DFT results

When Bi2ScFeO6 (No. 146) (superlattice with 2/2 periodicity) is calculated with LDA, the magnetization M is 0.50 μ_B/atom.
When rutile VO2 is calculated with PBEsol, the magnetization M is 0.33 μ_B/atom.